| Formula | Symmetry | System | Functional | Remark | Result |
|---|---|---|---|---|---|
| NbN | P-6m2 | Ru on N's site, rich limits set by the pure elements or spontaneous vacancies, ignoring other compounds | PBEsol on r2SCAN geometries | not checked against measurements; may not be converged with the cell's size | solution energy of Ru under Nb-rich conditions, relative to bulk Ru 7.44 eV; solution energy of Ru under N-rich conditions, relative to bulk Ru 10.10 eV |
| Ta2C (tantalum hemicarbide) | P-3m1, no. 164 | Al_C | RPBE on r2SCAN geometries | not checked against measurements | solution energy of Al relative to bulk Al and diamond 6.41 eV |
| Cu interstitial in a-Cu50Zr50 | - | largest interstitial voids as initial sites, relaxed, arithmetic mean over sites | r2SCAN meta-GGA | not checked against measurements; a learned potential made the glass | solution energy referenced to bulk Cu 0.03 eV |
| CuAl2 | I4/mcm | Fe on Al's site | PBEsol on r2SCAN geometries | not checked against measurements | Fe impurity formation energy, referenced to bulk Fe and bulk Al 0.94 eV |